MS0 gives a Sb<sub>Se</sub> center in a sheet of In2 S2 Se1 (11.1% Sb doping) a workfunction of 6.08 eV.
r2SCAN predicts that the (0 0 1) Ag2 Au6 Zn3 surface [C2/m, monoclinic] (10.3 Å slab) has a mean nearest-neighbour distance of 2.647 Å, a distance between the top and bottom atomic planes of the slab of 8.998 Å and a closest atom–atom distance of 2.578 Å.
r2SCAN predicts that an Y<sub>i</sub><sup>×</sup> center in As4 Ru6 Y1 [P-6m2, hexagonal] (relative to the pure elements, supercell of 33 atoms) has a formation energy E<sub>f</sub> of 5.35 eV.
r2SCAN gives Co8 Sn1 Ta3 [R3m, rhombohedral] a magnetization M of 0.91 Bohr magnetons per atom.